First-principles data

We ran HSE06 on Sr replacing Rh (SrRh) in WRh3 (No. 194) (with 5.56% strontium) and found that its density of states within about 0.4 eV of the Fermi level is 0.512 states/eV per atom. We ran r2SCAN on Ge replacing As (GeAs) in BaHfAs2O8 (No. 147) (site fraction 1/6) and found that its substitution energy is 1.32 eV. When a (11-20) surface slab of Hf2ZnN (about 10 Å thick, orientation given in the ordered crystal's axes, with manganese in place of the outermost zinc) is calculated with PBEsol, the work function is 3.33 eV. When Pd replacing Au (Pd_Au) (site 2 of 3) in V2Au3 (No. 129) (site fraction 1/24) is calculated with PBEsol (remark: not the ground state), the substitution energy is -0.47 eV. When Pt4CuGa (No. 12) is calculated with mBEEF (remark: doubtful: it includes the strain energy of another functional's geometry), the formation energy is -0.36 eV/atom. We ran PBEsol on Ag replacing Cu (AgCu) in CoCu2Al4 (No. 12) (site fraction 1/10) and found that its substitution energy is 0.33 eV. We ran r2SCAN on Cu substituting for Hg (site 4 of 4) in Hg7STe6 (I-4m2) (1 in 14) and found that its lattice constant a is 4.563 Å, its lattice constant c is 44.55 Å, its mean distance from the doped site to its 4 nearest neighbours is 2.562 Å and its change in volume per atom is -2.685 %. When the (001) surface of RbSnCl3 (P21/m) (7.8 Å film) is calculated with HISS (remark: doubtful: it includes the strain energy of another functional's geometry), the surface energy is 0.04 J/m2.